Computed values

TlBiIn₂I₆ [R3] | r²SCAN+rVV10 | formation enthalpy: -0.49 eV/atom
tripod kagome Gd₃Mg₂Sb₃O₁₄ | r²SCAN | formation enthalpy: -2.67 eV/atom
MoFe₄Pt₅ [P4/mmm] | r²SCAN | formation enthalpy: -0.33 eV/atom
LaPd2Au3 [P6/mmm] | r²SCAN | formation enthalpy: -0.64 eV/atom